tetragonal SnHg2SiAs4 in I-4, (001) biaxial strain, ε = +1% / DFT (LDA) / ΔE vs. the undeformed cell: 1.167 meV/atom / ⟨σ_∥⟩ (tension positive): 0.746 GPa
trigonal SnTi2Sr3O9 in P-3m1, -3.6% uniaxial deformation along [11-20] / DFT (r2SCAN) / ΔE vs. the undeformed cell: 14.56 meV/atom / uniaxial stress (+ tensile, − compressive): -10.54 GPa
TaNbCo2Si2 in P-4m2, +1.5% biaxial strain in the (001) plane / DFT (r2SCAN) / ΔE vs. the undeformed cell: 8.209 meV/atom / ⟨σ_∥⟩ (tension positive): 5.883 GPa
orthorhombic Bi2Sr2O7 in Imma, -1.6% uniaxial deformation along [001] / DFT (r2SCAN) / ΔE vs. the undeformed cell: 2.022 meV/atom / uniaxial stress (+ tensile, − compressive): -2.684 GPa
hexagonal Zr2N2Se in P6_3/mmc, (0001) biaxial strain, ε = +0.5% / PET-OMAD-S+D3(BJ) (machine-learned potential) / ΔE vs. the undeformed cell: 0.811 meV/atom / ⟨σ_∥⟩ (tension positive): 1.750 GPa
Ba2MgCd3Ge4 in C222, -0.5% biaxial strain in the (001) plane / DFT-PBEsol / ΔE vs. the undeformed cell: 0.255 meV/atom / ⟨σ_∥⟩ (tension positive): -0.455 GPa
tetragonal Zn2MgBeS4 in P-42m, (100) biaxial strain, ε = -1% / AM05 / ΔE vs. the undeformed cell: 1.344 meV/atom / ⟨σ_∥⟩ (tension positive): -0.972 GPa
trigonal Ba3OS2 in P-3m1, +2.4% uniaxial deformation along [1-100] / DFT (LDA) / ΔE vs. the undeformed cell: 2.240 meV/atom / uniaxial stress (+ tensile, − compressive): 1.156 GPa
orthorhombic Cr2MnMo3V6 in Cmmm, -1.2% uniaxial deformation along [010] / PET-OMat-S (machine-learned potential) / ΔE vs. the undeformed cell: 0.696 meV/atom / uniaxial stress (+ tensile, − compressive): -1.399 GPa
ε-Bi2O3 in Pccn, -3% biaxial strain in the (100) plane / DFT-PBEsol / ΔE vs. the undeformed cell: 9.717 meV/atom / ⟨σ_∥⟩ (tension positive): -3.037 GPa
trigonal AlScN2 in P3m1, -1.5% uniaxial deformation along [11-20] / DFT-PBEsol / ΔE vs. the undeformed cell: 1.540 meV/atom / uniaxial stress (+ tensile, − compressive): -2.670 GPa
orthorhombic ZnCu2SiSe2Te2 in Fmm2, -1% uniaxial deformation along [001] / DFT (r2SCAN) / ΔE vs. the undeformed cell: 0.366 meV/atom / uniaxial stress (+ tensile, − compressive): -0.490 GPa